First-principles data

We ran DFT-LDA on YNi2Ge (P6_3/mmc, No. 194) (remark: doubtful: it includes the strain energy of another functional's geometry) and found that its ΔHf is -0.63 eV atom⁻¹.